Calculated properties

| compound | symmetry | method | result |
|---|---|---|---|
| TaOCl₂ | C2/m | PBE | density 4.62 g/cm³; cohesive energy 5.42 eV/atom |
| La₃YMg₂Hf₂O₁₂ | P1 | r2SCAN | density 7.10 g/cm³; energy above competing phases 25 meV/atom; cohesive energy 6.94 eV/atom |